Simulation summary

Na<sub>6</sub>S<sub>2</sub>O<sub>9</sub> [I4/mmm] by HSE06 => calculated widest gap near the Fermi level 4.728 eV, calculated gap between filled and empty levels 4.728 eV
TiTaNbIr [F-43m], neutral Ta vacancy, 32-atom cell by HSE06 => density of states within about 0.4 eV of the Fermi level 0.686 states/eV per atom
BiPtSe [P2<sub>1</sub>3], (001) face, 6.4 Å film by r2SCAN+SOC => electron affinity 4.42 eV
Ir<sub>2</sub>Si [Pnma] by PBEsol => density of states within about 0.4 eV of the Fermi level 0.477 states/eV per atom